Simulation summary

monoclinic MgSn₅O₆ (Cm)
functional: MACE-MPA-0 (machine-learned potential)
lowest zone-centre optic mode frequency (negative when imaginary): 42.56 cm-1

MnNiCl₄, free-standing 2D crystal, using the CdNiCl₄ cell parameters
functional: HSE
calculated VBM–CBM gap: 3.71 eV

rock-salt BaS (Fm-3m), at 3 GPa
functional: r²SCAN
unit-cell edge length a: 6.297 Å
calculated density: 4.506 g/cm^3
average nearest-neighbour interatomic distance: 3.149 Å
min. Ba–1NN distance: 3.149 Å
distance from Ba to its farthest first-shell neighbor: 3.149 Å
volume strain ε_V: -5.702 %
observed: BaS (Fm-3m) at ambient pressure: density = 4.25 g/cm³; BaS (rock salt, Fm-3m) at ambient pressure: a = 6.39 Å

IrPd3Si4 (Pm), +1.5% uniaxial strain along [001]
functional: MACE-MPA-0 (machine-learned potential)
cell volume per atom: 14.8 A^3/atom

Hf3ZrN4 (Pm-3m)
functional: r²SCAN
bulk modulus B_0: 285 GPa

cubic Si₇Ge (P4̄3m)
functional: GW (G0W0@PBE)
calculated minimum direct band gap: 0.917 eV

rhombohedral B₅P₃AsSb (R3m)
functional: r²SCAN
remark: doubtful: the gap is so narrow that the bands may be inverted
orientationally averaged effective hole mass (harmonic average): 0.293 m_e

cubic zirconium dodecaboride (Fm3̄m)
functional: RPBE
mean density of states in a window of roughly ±0.4 eV centred on E_F: 0.100 states/eV per atom

trigonal InGa₃TeSe₃ (P3m1), under 1.5 GPa
functional: PBE+D3(BJ)
lowest zone-centre optic mode frequency (negative when imaginary): 22.97 cm-1

ceria (CeO₂), +0.5% (001) biaxial strain
functional: GGA-PBEsol
calculated density: 7.219 g/cm^3
average nearest-neighbour interatomic distance: 2.343 Å
min. O–1NN distance: 2.343 Å
distance from O to its farthest first-shell neighbor: 2.343 Å
lattice strain perpendicular to the (001) planes: -0.304 %
observed: unstrained CeO2 (Fm-3m): density = 7.28 g/cm³

monoclinic In₂Ga₂PAs₃ (Pm)
functional: GGA-PBEsol
remark: doubtful: the gap is so narrow that the bands may be crossed or inverted
calculated minimum direct band gap: 0.062 eV

monoclinic ZrTa₄C₅ (C2/m), +0.8% (001) biaxial strain
functional: GGA-PBEsol
mean density of states in a window of roughly ±0.2 eV centred on E_F: 0.288 states/eV per atom
E(ε) − E(0): 3.194 meV atom⁻¹
average in-plane stress (σ_xx + σ_yy)/2 (tensile > 0): 5.539 GPa